Computed values

[HSE06] monoclinic Si6C5Ge (Pm), V_Si[0] (site 1 of 6), 24 atoms/cell (remark: doubtful: the average over energy may be far from the value at the Fermi level itself, and can even change the other way): density of states within about 0.4 eV of the Fermi energy = 0.023 states/eV per atom
[HISS] TaV2W3 (P4/mmm), Re substituting for W (next to 8 V and 6 W), 1 in 12: density of states within about 0.4 eV of the Fermi energy = 0.639 states/eV per atom
[TM] tetragonal Ca4YSe5 (I4/m), Cl_Se (next to 4 Ca and 2 Y), substitution level 1/15: density of states within about 0.4 eV of the Fermi energy = 0.286 states/eV per atom
[r2SCAN+SOC] tetragonal BaAu3Si (I4mm): density of states within about 0.4 eV of the Fermi energy = 0.397 states/eV per atom
[LDA] Ba2Au3Ge (Pmm2): density of states within about 0.4 eV of the Fermi energy = 0.550 states/eV per atom
[r2SCAN+rVV10] orthorhombic VCo2B4 (Immm): density of states within about 0.4 eV of the Fermi energy = 0.345 states/eV per atom
[vdW-DF-cx] rhombohedral Ti2TaRu4Al (R3m), V_Ta[0], 32 atoms/cell: density of states within about 0.4 eV of the Fermi energy = 0.515 states/eV per atom
[PBEsol] trigonal La3BiSe2 (P-3m1), Te_Se, substitution level 1/8: density of states within about 0.4 eV of the Fermi energy = 0.511 states/eV per atom